DFT results

WC gives a two-dimensional (2D) nanosheet of Sn2CO2 (+6% in-plane biaxial strain) an energy relative to the unstrained cell of 54.41 meV/atom and a mean in-plane stress, positive in tension of 5.115 N/m.

PET-OMat-S (machine-learned potential) predicts that Ti2HfCN2 (space group I4/mmm) (remark: without LO-TO splitting) has a highest zone-center phonon of 633 cm⁻¹.

PBEsol gives RuMo2Al (space group Fm-3m) a lowest optical phonon at the zone centre (negative if imaginary) of -75.67 cm⁻¹.

MACE-MPA-0 (machine-learned potential) predicts that Ni3CuIn2 (space group P-6m2) has a lowest optical phonon at the zone centre (negative if imaginary) of -52.80 cm⁻¹.